compound & case & functional & remark & ¹⁷O quadrupolar coupling constant C_Q [MHz] & asymmetry η$_Q$ of the quadrupole coupling tensor \\
\hline
amorphous phase of InGaZnO$_4$ (3 K/ps quench) & O atom (bonded to 1 In, 1 Ga and 1 Zn; 3.06 Å from the defect) at an O vacancy (charge +2; the missing O was bonded to 3 In; nearest metals In at 2.2 Å, In at 2.3 Å, In at 2.4 Å, Zn at 2.8 Å and Ga at 3.4 Å) & r2SCAN & such values missed their lab check; a learned potential made the glass; includes a lasting rearrangement of the glass & 3.94 & 0.77 \\